Relaxed structures from a DFT study of Mo on Ga's site in GaP (F-43m)

They can include metastable forms and reference structures, such as a clean host or a free molecule. Learned potentials proposed many of the starting structures, and made any amorphous part.

A periodic cell (Ga127MoP128, charge +1, net moment 2 μB), relaxed in HSE06:
256
Lattice="-10.9302 10.9302 10.9302 10.9302 -10.9302 10.9302 10.9302 10.9302 -10.9302" pbc="T T T"
Ga 10.903 8.177 -8.176
Ga 8.177 10.904 -8.177
P 6.828 6.829 -6.829
P 12.299 6.831 -6.83
P 9.562 9.562 -6.82
P 6.831 12.298 -6.831
Ga 5.462 5.462 -5.462
Ga 10.924 5.462 -5.463
Ga 8.19 8.19 -5.455
Ga 5.462 10.924 -5.463
P 6.83 4.097 -4.097
P 12.296 4.1 -4.1
P 4.097 6.83 -4.097
P 9.563 6.829 -4.096
P 6.829 9.563 -4.096
P 4.1 12.296 -4.1
Ga 5.469 2.73 -2.73
Ga 10.929 2.733 -2.733
Ga 16.385 2.74 -2.74
Ga 2.73 5.47 -2.73
Ga 8.196 5.462 -2.729
Ga 13.659 5.468 -2.734
Ga 5.462 8.196 -2.729
Ga 10.928 8.197 -2.729
Ga 2.733 10.929 -2.733
Ga 8.196 10.929 -2.729
Ga 5.468 13.66 -2.734
Ga 2.74 16.385 -2.74
P 1.368 1.369 -1.368
P 6.835 1.367 -1.366
P 12.295 1.367 -1.367
P 17.75 1.368 -1.368
P 4.099 4.1 -1.368
P 9.564 4.099 -1.366
P 15.026 4.1 -1.367
P 1.366 6.836 -1.366
P 6.83 6.83 -1.366
P 12.296 6.831 -1.366
P 4.099 9.565 -1.366
P 9.563 9.563 -1.365
P 1.366 12.295 -1.367
P 6.831 12.296 -1.366
P 4.1 15.026 -1.367
P 1.368 17.75 -1.368
Mo -0.001 0 0
Ga 5.477 0 0
Ga 10.93 0 0
Ga 16.383 0 0
Ga 8.201 2.734 0.002
Ga 13.659 2.733 -0.001
Ga 2.753 2.753 0.027
Ga 0 5.477 0
Ga 5.467 5.468 0.006
Ga 10.93 5.465 0
Ga 2.733 8.202 0.002
Ga 8.197 8.197 0.001
Ga 0 10.93 0
Ga 5.465 10.93 0
Ga 2.733 13.659 -0.001
Ga 0 16.383 0
P 1.368 -1.369 1.368
P 6.835 -1.366 1.367
P 12.295 -1.367 1.367
P 17.75 -1.368 1.368
P -1.369 1.369 1.369
P 4.11 1.368 1.369
P 9.565 1.367 1.367
P 15.025 1.366 1.366
P 1.368 4.111 1.369
P 6.834 4.101 1.367
P 12.296 4.099 1.366
P -1.366 6.835 1.366
P 4.101 6.835 1.367
P 9.564 6.831 1.366
P 1.367 9.565 1.367
P 6.831 9.565 1.366
P -1.367 12.295 1.367
P 4.098 12.296 1.366
P 1.366 15.025 1.367
P -1.369 17.75 1.369
Ga 5.469 -2.73 2.73
Ga 10.928 -2.733 2.734
Ga 16.385 -2.74 2.74
Ga 8.201 0.002 2.734
Ga 13.659 -0.002 2.734
Ga 5.475 2.74 2.74
Ga 10.931 2.733 2.733
Ga 16.391 2.73 2.73
Ga -2.73 5.469 2.73
Ga 2.74 5.475 2.74
Ga 8.201 5.468 2.735
Ga 13.664 5.462 2.73
Ga 0.002 8.201 2.734
Ga 5.468 8.201 2.734
Ga 10.931 8.197 2.729
Ga -2.734 10.929 2.733
Ga 2.733 10.931 2.734
Ga 8.197 10.932 2.729
Ga -0.002 13.659 2.734
Ga 5.462 13.664 2.73
Ga -2.741 16.385 2.74
Ga 2.73 16.391 2.73
Ga 2.752 0.026 2.753
Ga 0.026 2.753 2.753
P 6.829 -4.097 4.098
P 12.296 -4.1 4.1
P 4.099 -1.368 4.1
P 9.564 -1.366 4.099
P 15.025 -1.367 4.101
P 1.368 1.368 4.111
P 6.834 1.367 4.101
P 12.296 1.366 4.099
P -1.369 4.099 4.099
P 4.101 4.102 4.102
P 9.564 4.1 4.101
P 15.03 4.097 4.097
P -4.098 6.83 4.098
P 1.367 6.835 4.101
P 6.833 6.833 4.101
P 12.297 6.83 4.096
P -1.366 9.564 4.099
P 4.1 9.565 4.101
P 9.564 9.564 4.095
P -4.101 12.296 4.1
P 1.365 12.296 4.099
P 6.829 12.298 4.096
P -1.368 15.025 4.101
P 4.097 15.031 4.098
Ga 5.462 -5.462 5.462
Ga 10.924 -5.463 5.463
Ga 2.73 -2.73 5.47
Ga 8.196 -2.729 5.463
Ga 13.659 -2.734 5.468
Ga 0 0 5.477
Ga 5.467 0.005 5.468
Ga 10.93 0 5.465
Ga -2.73 2.73 5.469
Ga 2.74 2.74 5.475
Ga 8.2 2.734 5.468
Ga 13.664 2.73 5.463
Ga -5.462 5.462 5.462
Ga 0.005 5.468 5.468
Ga 5.468 5.468 5.469
Ga 10.936 5.463 5.463
Ga -2.73 8.196 5.463
Ga 2.734 8.201 5.468
Ga 8.2 8.2 5.461
Ga -5.463 10.925 5.463
Ga -0.001 10.93 5.465
Ga 5.462 10.936 5.463
Ga -2.735 13.659 5.468
Ga 2.729 13.664 5.463
P 6.829 -6.829 6.829
P 12.299 -6.83 6.831
P 4.097 -4.098 6.83
P 9.563 -4.096 6.83
P 1.366 -1.367 6.836
P 6.83 -1.366 6.83
P 12.296 -1.365 6.832
P -1.366 1.366 6.835
P 4.1 1.367 6.835
P 9.564 1.366 6.832
P -4.098 4.097 6.83
P 1.367 4.101 6.835
P 6.833 4.1 6.833
P 12.297 4.096 6.83
P -6.829 6.829 6.829
P -1.366 6.83 6.83
P 4.1 6.833 6.833
P 9.561 6.831 6.831
P -4.096 9.563 6.83
P 1.365 9.564 6.832
P 6.83 9.562 6.831
P -6.831 12.299 6.831
P -1.366 12.296 6.832
P 4.095 12.297 6.83
Ga 10.903 -8.177 8.177
Ga 8.19 -5.455 8.19
Ga 5.462 -2.73 8.197
Ga 10.929 -2.729 8.197
Ga 2.733 0.001 8.201
Ga 8.197 0.001 8.197
Ga 0.001 2.733 8.201
Ga 5.467 2.734 8.201
Ga 10.931 2.729 8.197
Ga -2.73 5.462 8.196
Ga 2.734 5.468 8.201
Ga 8.2 5.461 8.2
Ga -5.456 8.19 8.19
Ga 0.001 8.197 8.197
Ga 5.46 8.2 8.2
Ga 10.957 8.177 8.177
Ga -8.177 10.904 8.177
Ga -2.73 10.929 8.197
Ga 2.729 10.932 8.197
Ga 8.176 10.957 8.177
P 9.562 -6.82 9.562
P 6.829 -4.096 9.563
P 4.098 -1.366 9.565
P 9.563 -1.365 9.563
P 1.367 1.367 9.565
P 6.831 1.365 9.565
P -1.366 4.099 9.565
P 4.1 4.1 9.565
P 9.563 4.095 9.564
P -4.096 6.83 9.563
P 1.365 6.831 9.565
P 6.83 6.83 9.562
P -6.82 9.562 9.562
P -1.366 9.563 9.564
P 4.094 9.564 9.564
P 9.561 9.561 9.562
Ga 8.177 -8.177 10.904
Ga 5.463 -5.463 10.925
Ga 2.733 -2.733 10.929
Ga 8.197 -2.73 10.929
Ga 0 0 10.93
Ga 5.465 0 10.931
Ga -2.734 2.733 10.929
Ga 2.733 2.733 10.932
Ga 8.196 2.729 10.932
Ga -5.463 5.463 10.925
Ga -0.001 5.465 10.931
Ga 5.462 5.462 10.936
Ga -8.177 8.177 10.904
Ga -2.73 8.197 10.929
Ga 2.728 8.197 10.932
Ga 8.176 8.176 10.957
P 6.831 -6.831 12.299
P 4.1 -4.1 12.296
P 1.366 -1.367 12.295
P 6.831 -1.366 12.296
P -1.367 1.367 12.295
P 4.098 1.365 12.296
P -4.101 4.1 12.296
P 1.366 4.099 12.296
P 6.829 4.095 12.298
P -6.831 6.831 12.299
P -1.366 6.832 12.296
P 4.095 6.829 12.298
Ga 5.468 -2.734 13.66
Ga 2.733 -0.002 13.659
Ga -0.002 2.734 13.659
Ga 5.462 2.729 13.665
Ga -2.735 5.468 13.66
Ga 2.729 5.462 13.664
P 4.1 -1.367 15.026
P 1.366 1.366 15.025
P -1.368 4.101 15.026
P 4.097 4.097 15.031
Ga 2.74 -2.74 16.386
Ga 0 0 16.384
Ga -2.74 2.74 16.386
Ga 2.73 2.73 16.391
P 1.368 -1.368 17.75
P -1.369 1.368 17.75

A periodic cell (Ga127MoP128, net moment 1 μB), relaxed in HSE06:
256
Lattice="-10.9302 10.9302 10.9302 10.9302 -10.9302 10.9302 10.9302 10.9302 -10.9302" pbc="T T T"
Ga 10.931 8.191 -8.186
Ga 8.191 10.931 -8.186
P 6.831 6.831 -6.83
P 12.297 6.827 -6.821
P 9.562 9.562 -6.825
P 6.827 12.298 -6.821
Ga 5.465 5.465 -5.465
Ga 10.928 5.462 -5.459
Ga 8.197 8.197 -5.462
Ga 5.462 10.928 -5.459
P 6.83 4.098 -4.098
P 12.297 4.097 -4.096
P 4.098 6.83 -4.098
P 9.562 6.83 -4.096
P 6.83 9.563 -4.096
P 4.096 12.297 -4.096
Ga 10.93 2.731 -2.731
Ga 16.395 2.732 -2.734
Ga 8.196 5.463 -2.731
Ga 13.663 5.464 -2.731
Ga 5.463 8.197 -2.731
Ga 10.93 8.197 -2.731
Ga 2.731 10.93 -2.731
Ga 8.197 10.93 -2.731
Ga 5.464 13.663 -2.731
Ga 2.732 16.395 -2.734
P 6.83 1.365 -1.367
P 12.297 1.365 -1.366
P 4.095 4.096 -1.367
P 9.563 4.097 -1.365
P 15.029 4.098 -1.366
P 1.365 6.83 -1.367
P 6.829 6.829 -1.365
P 12.296 6.831 -1.365
P 4.097 9.563 -1.365
P 9.563 9.563 -1.365
P 1.365 12.297 -1.366
P 6.83 12.297 -1.365
P 4.097 15.03 -1.366
Mo 0 0 0
Ga 5.464 0 0
Ga 10.93 0 0
Ga 16.396 0 0
Ga 2.736 2.736 0.013
Ga 8.196 2.731 0
Ga 13.664 2.731 0.001
Ga 0 5.464 0
Ga 5.463 5.463 0.001
Ga 10.93 5.464 0
Ga 2.731 8.197 0
Ga 8.196 8.197 0
Ga 0 10.93 0
Ga 5.464 10.93 0
Ga 2.731 13.664 0.001
Ga 0 16.396 0
P 1.361 -1.362 1.366
P 6.83 -1.365 1.367
P 12.297 -1.365 1.366
P 17.76 -1.364 1.37
P -1.362 1.362 1.366
P 4.1 1.364 1.37
P 9.563 1.365 1.366
P 15.03 1.365 1.367
P 1.364 4.1 1.37
P 6.83 4.098 1.366
P 12.297 4.097 1.366
P -1.366 6.83 1.367
P 4.097 6.831 1.366
P 9.564 6.831 1.366
P 1.365 9.563 1.366
P 6.83 9.564 1.366
P -1.366 12.297 1.366
P 4.097 12.297 1.366
P 1.365 15.03 1.367
P -1.364 17.76 1.37
Ga 5.464 -2.73 2.734
Ga 10.93 -2.731 2.731
Ga 16.395 -2.732 2.734
Ga 2.739 -0.001 2.744
Ga 8.197 0 2.733
Ga 13.663 0 2.733
Ga -0.001 2.739 2.744
Ga 5.465 2.732 2.734
Ga 10.93 2.731 2.731
Ga 16.396 2.73 2.734
Ga -2.73 5.464 2.734
Ga 2.732 5.466 2.734
Ga 8.197 5.464 2.731
Ga 13.664 5.463 2.731
Ga 0 8.197 2.734
Ga 5.464 8.197 2.731
Ga 10.93 8.197 2.731
Ga -2.731 10.93 2.731
Ga 2.731 10.93 2.731
Ga 8.197 10.931 2.731
Ga -0.001 13.663 2.734
Ga 5.463 13.664 2.731
Ga -2.733 16.395 2.734
Ga 2.73 16.396 2.734
P 6.83 -4.098 4.098
P 12.297 -4.097 4.096
P 4.103 -1.367 4.109
P 9.564 -1.366 4.099
P 15.028 -1.367 4.101
P 1.368 1.368 4.105
P 6.831 1.366 4.101
P 12.296 1.366 4.099
P -1.368 4.103 4.109
P 4.098 4.099 4.1
P 9.563 4.097 4.096
P 15.03 4.098 4.099
P -4.099 6.83 4.099
P 1.366 6.832 4.101
P 6.83 6.83 4.096
P 12.298 6.83 4.096
P -1.366 9.564 4.099
P 4.096 9.564 4.096
P 9.564 9.564 4.096
P -4.097 12.297 4.096
P 1.366 12.297 4.099
P 6.83 12.298 4.096
P -1.367 15.029 4.101
P 4.098 15.03 4.099
Ga 5.465 -5.465 5.466
Ga 2.733 -2.733 5.471
Ga 8.197 -2.732 5.465
Ga 13.662 -2.733 5.466
Ga 0 0 5.467
Ga 5.468 0.002 5.471
Ga 10.93 0 5.465
Ga -2.733 2.733 5.471
Ga 2.733 2.733 5.468
Ga 8.198 2.733 5.466
Ga 13.663 2.732 5.465
Ga -5.465 5.465 5.466
Ga 0.001 5.468 5.471
Ga 5.465 5.465 5.465
Ga 10.932 5.462 5.459
Ga -2.732 8.197 5.465
Ga 2.733 8.198 5.466
Ga 8.197 8.197 5.459
Ga 0 10.93 5.465
Ga 5.462 10.932 5.46
Ga -2.733 13.662 5.466
Ga 2.732 13.663 5.465
P 6.831 -6.832 6.831
P 4.1 -4.1 6.834
P 9.563 -4.099 6.83
P 1.366 -1.366 6.834
P 6.833 -1.367 6.834
P 12.296 -1.366 6.832
P -1.366 1.366 6.834
P 4.1 1.368 6.835
P 9.564 1.366 6.832
P -4.1 4.1 6.834
P 1.367 4.1 6.835
P 6.832 4.1 6.832
P 12.296 4.098 6.83
P -6.832 6.831 6.831
P -1.367 6.834 6.834
P 4.1 6.832 6.832
P 9.563 6.827 6.822
P -4.099 9.564 6.83
P 1.366 9.564 6.832
P 6.827 9.563 6.822
P -1.367 12.296 6.832
P 4.098 12.297 6.83
Ga 8.198 -5.465 8.196
Ga 13.66 -5.466 8.196
Ga 5.466 -2.733 8.2
Ga 10.93 -2.733 8.197
Ga 2.733 0 8.199
Ga 8.199 0 8.199
Ga 0 2.733 8.199
Ga 5.466 2.734 8.199
Ga 10.93 2.733 8.197
Ga -2.733 5.466 8.2
Ga 2.733 5.467 8.199
Ga 8.2 5.466 8.196
Ga -5.465 8.198 8.196
Ga 0 8.199 8.199
Ga 5.466 8.2 8.196
Ga 10.929 8.191 8.186
Ga -2.734 10.93 8.197
Ga 2.733 10.931 8.197
Ga 8.191 10.93 8.186
Ga -5.467 13.66 8.196
P 9.566 -6.83 9.56
P 6.832 -4.099 9.564
P 4.099 -1.366 9.565
P 9.565 -1.367 9.565
P 1.367 1.367 9.565
P 6.832 1.367 9.565
P -1.367 4.1 9.565
P 4.101 4.101 9.565
P 9.565 4.1 9.563
P -4.1 6.832 9.564
P 1.366 6.833 9.565
P 6.834 6.835 9.563
P 12.294 6.83 9.56
P -6.83 9.566 9.56
P -1.367 9.565 9.565
P 4.1 9.565 9.563
P 9.568 9.569 9.564
P 6.829 12.294 9.56
Ga 8.194 -8.194 10.917
Ga 5.467 -5.467 10.929
Ga 2.733 -2.734 10.93
Ga 8.198 -2.734 10.931
Ga 0 0 10.93
Ga 5.466 0 10.93
Ga -2.734 2.734 10.93
Ga 2.733 2.734 10.931
Ga 8.198 2.734 10.93
Ga -5.468 5.467 10.929
Ga 0 5.466 10.93
Ga 5.467 5.467 10.931
Ga -8.194 8.194 10.917
Ga -2.734 8.199 10.931
Ga 2.733 8.199 10.93
Ga 8.194 8.194 10.944
P 6.834 -6.835 12.298
P 4.101 -4.101 12.296
P 1.367 -1.367 12.296
P 6.832 -1.367 12.296
P -1.367 1.367 12.296
P 4.099 1.366 12.296
P -4.101 4.101 12.296
P 1.366 4.1 12.296
P 6.832 4.099 12.296
P -6.835 6.835 12.298
P -1.367 6.833 12.296
P 4.099 6.833 12.296
Ga 5.466 -2.734 13.661
Ga 2.733 0 13.662
Ga -0.001 2.733 13.662
Ga 5.466 2.733 13.661
Ga -2.734 5.467 13.661
Ga 2.733 5.466 13.661
P 4.1 -1.368 15.026
P 1.366 1.366 15.026
P -1.368 4.1 15.026
P 4.1 4.1 15.027
Ga 2.733 -2.733 16.393
Ga 0 0 16.394
Ga 5.468 -0.002 16.39
Ga -2.734 2.733 16.393
Ga 2.733 2.733 16.389
Ga -0.002 5.468 16.39
P 1.368 -1.368 17.756
P -1.368 1.368 17.756
P 4.103 1.367 17.752
P 1.367 4.103 17.752
Ga 2.739 0.001 19.116
Ga 0.001 2.739 19.116
P 1.361 1.362 20.494

A periodic cell (Ga127MoP128, charge -1), relaxed in HSE06:
256
Lattice="-10.9302 10.9302 10.9302 10.9302 -10.9302 10.9302 10.9302 10.9302 -10.9302" pbc="T T T"
Ga 10.946 8.202 -8.202
Ga 8.202 10.947 -8.202
P 6.833 6.833 -6.833
P 12.297 6.825 -6.825
P 9.563 9.563 -6.835
P 6.824 12.297 -6.824
Ga 5.468 5.468 -5.468
Ga 10.932 5.463 -5.463
Ga 8.203 8.203 -5.472
Ga 5.462 10.933 -5.462
P 6.833 4.1 -4.1
P 12.296 4.096 -4.095
P 4.1 6.833 -4.1
P 9.563 6.831 -4.1
P 6.831 9.564 -4.1
P 4.095 12.297 -4.095
Ga 5.463 2.734 -2.734
Ga 10.931 2.73 -2.73
Ga 16.402 2.727 -2.727
Ga 2.734 5.464 -2.734
Ga 8.199 5.466 -2.734
Ga 13.664 5.464 -2.731
Ga 5.466 8.199 -2.734
Ga 10.931 8.198 -2.736
Ga 2.73 10.931 -2.73
Ga 8.198 10.931 -2.736
Ga 5.463 13.664 -2.731
Ga 2.727 16.402 -2.727
P 1.351 1.352 -1.352
P 6.828 1.366 -1.366
P 12.298 1.365 -1.365
P 17.765 1.367 -1.367
P 4.105 4.105 -1.367
P 9.563 4.098 -1.366
P 15.03 4.099 -1.366
P 1.366 6.828 -1.366
P 6.834 6.834 -1.366
P 12.296 6.832 -1.367
P 4.098 9.563 -1.366
P 9.565 9.565 -1.368
P 1.365 12.298 -1.365
P 6.832 12.296 -1.367
P 4.098 15.03 -1.366
P 1.367 17.766 -1.367
Mo 0 0 0
Ga 5.454 0 0
Ga 10.93 0 0
Ga 16.406 0 0
Ga 2.728 2.728 -0.016
Ga 8.194 2.732 -0.001
Ga 13.666 2.732 0.001
Ga 0 5.454 0
Ga 5.467 5.467 -0.002
Ga 10.93 5.465 0
Ga 2.732 8.194 -0.001
Ga 8.199 8.2 0
Ga 0 10.93 0
Ga 5.465 10.93 0
Ga 2.732 13.666 0.001
Ga 0 16.406 0
P 1.351 -1.352 1.352
P 6.828 -1.366 1.366
P 12.298 -1.365 1.365
P 17.765 -1.367 1.367
P -1.352 1.352 1.352
P 4.095 1.367 1.367
P 9.562 1.365 1.365
P 15.032 1.366 1.366
P 1.367 4.095 1.367
P 6.83 4.099 1.367
P 12.297 4.098 1.366
P -1.366 6.828 1.366
P 4.098 6.83 1.367
P 9.564 6.832 1.367
P 1.365 9.562 1.365
P 6.832 9.564 1.367
P -1.365 12.298 1.365
P 4.098 12.297 1.366
P 1.366 15.032 1.366
P -1.367 17.766 1.367
Ga 5.463 -2.735 2.735
Ga 10.931 -2.73 2.731
Ga 16.402 -2.727 2.727
Ga 2.728 -0.016 2.728
Ga 8.194 -0.001 2.732
Ga 13.666 0.001 2.732
Ga -0.017 2.728 2.728
Ga 5.458 2.727 2.727
Ga 10.929 2.73 2.731
Ga 16.397 2.734 2.735
Ga -2.735 5.464 2.735
Ga 2.727 5.458 2.727
Ga 8.196 5.464 2.731
Ga 13.661 5.466 2.734
Ga -0.002 8.194 2.732
Ga 5.463 8.196 2.731
Ga 10.929 8.198 2.736
Ga -2.731 10.931 2.731
Ga 2.73 10.93 2.731
Ga 8.198 10.929 2.736
Ga 0.001 13.666 2.732
Ga 5.466 13.661 2.734
Ga -2.727 16.402 2.727
Ga 2.734 16.397 2.735
P 6.833 -4.1 4.1
P 12.296 -4.096 4.096
P 4.105 -1.367 4.106
P 9.563 -1.366 4.098
P 15.03 -1.366 4.099
P 1.367 1.367 4.095
P 6.83 1.366 4.099
P 12.297 1.366 4.098
P -1.367 4.105 4.106
P 4.097 4.097 4.097
P 9.564 4.096 4.096
P 15.027 4.1 4.1
P -4.101 6.833 4.1
P 1.366 6.83 4.099
P 6.83 6.83 4.098
P 12.296 6.832 4.1
P -1.366 9.563 4.098
P 4.095 9.564 4.096
P 9.564 9.564 4.102
P -4.096 12.297 4.096
P 1.366 12.297 4.098
P 6.831 12.297 4.1
P -1.367 15.03 4.099
P 4.1 15.027 4.1
Ga 5.468 -5.468 5.468
Ga 10.932 -5.463 5.463
Ga 2.734 -2.735 5.464
Ga 8.199 -2.734 5.467
Ga 13.664 -2.731 5.464
Ga 0 0 5.454
Ga 5.467 -0.002 5.468
Ga 10.93 0 5.465
Ga -2.735 2.734 5.464
Ga 2.727 2.727 5.459
Ga 8.196 2.731 5.464
Ga 13.661 2.734 5.467
Ga -5.469 5.468 5.468
Ga -0.003 5.468 5.468
Ga 5.462 5.462 5.462
Ga 10.928 5.463 5.463
Ga -2.734 8.199 5.467
Ga 2.731 8.196 5.464
Ga 8.195 8.196 5.467
Ga -5.463 10.933 5.463
Ga 0 10.93 5.465
Ga 5.462 10.928 5.463
Ga -2.731 13.664 5.464
Ga 2.734 13.661 5.467
P 6.833 -6.833 6.833
P 12.297 -6.825 6.825
P 4.1 -4.1 6.833
P 9.564 -4.1 6.832
P 1.366 -1.366 6.829
P 6.834 -1.366 6.835
P 12.296 -1.367 6.832
P -1.366 1.366 6.829
P 4.098 1.366 6.831
P 9.564 1.367 6.832
P -4.101 4.1 6.833
P 1.366 4.099 6.831
P 6.83 4.097 6.83
P 12.296 4.1 6.832
P -6.834 6.833 6.833
P -1.367 6.835 6.835
P 4.097 6.83 6.83
P 9.563 6.825 6.825
P -4.1 9.564 6.832
P 1.366 9.564 6.832
P 6.824 9.563 6.825
P -6.825 12.297 6.825
P -1.367 12.296 6.832
P 4.099 12.297 6.832
Ga 10.946 -8.202 8.202
Ga 8.203 -5.472 8.203
Ga 5.466 -2.734 8.199
Ga 10.931 -2.736 8.198
Ga 2.732 -0.001 8.194
Ga 8.2 -0.001 8.2
Ga -0.001 2.732 8.194
Ga 5.463 2.731 8.196
Ga 10.929 2.736 8.198
Ga -2.734 5.466 8.199
Ga 2.731 5.464 8.196
Ga 8.195 5.467 8.196
Ga -5.472 8.203 8.203
Ga -0.001 8.2 8.2
Ga 5.466 8.196 8.196
Ga 10.914 8.202 8.202
Ga -8.203 10.947 8.202
Ga -2.736 10.931 8.198
Ga 2.736 10.929 8.198
Ga 8.202 10.914 8.202
P 9.563 -6.835 9.564
P 6.831 -4.1 9.564
P 4.098 -1.366 9.564
P 9.565 -1.368 9.565
P 1.365 1.365 9.563
P 6.832 1.367 9.564
P -1.366 4.098 9.564
P 4.095 4.096 9.564
P 9.564 4.102 9.565
P -4.1 6.831 9.564
P 1.366 6.832 9.564
P 6.824 6.825 9.564
P -6.836 9.563 9.564
P -1.368 9.565 9.565
P 4.102 9.564 9.565
P 9.578 9.578 9.579
Ga 8.202 -8.202 10.947
Ga 5.462 -5.463 10.933
Ga 2.73 -2.73 10.931
Ga 8.198 -2.736 10.932
Ga 0 0 10.93
Ga 5.465 0 10.93
Ga -2.731 2.73 10.931
Ga 2.73 2.73 10.93
Ga 8.198 2.736 10.929
Ga -5.463 5.463 10.933
Ga 0 5.465 10.93
Ga 5.462 5.463 10.928
Ga -8.202 8.202 10.947
Ga -2.736 8.198 10.932
Ga 2.736 8.198 10.929
Ga 8.202 8.202 10.914
P 6.824 -6.825 12.297
P 4.095 -4.096 12.297
P 1.365 -1.365 12.298
P 6.832 -1.367 12.296
P -1.365 1.365 12.298
P 4.098 1.366 12.297
P -4.096 4.095 12.297
P 1.366 4.098 12.297
P 6.831 4.1 12.297
P -6.825 6.825 12.297
P -1.367 6.832 12.296
P 4.099 6.832 12.297
Ga 5.463 -2.731 13.664
Ga 2.732 0.001 13.666
Ga 0.001 2.732 13.666
Ga 5.466 2.734 13.662
Ga -2.731 5.464 13.664
Ga 2.734 5.466 13.662
P 4.098 -1.366 15.03
P 1.366 1.366 15.032
P -1.367 4.099 15.03
P 4.1 4.1 15.028
Ga 2.727 -2.727 16.402
Ga 0 0 16.407
Ga -2.727 2.727 16.402
Ga 2.734 2.734 16.397
P 1.367 -1.367 17.766
P -1.367 1.367 17.766
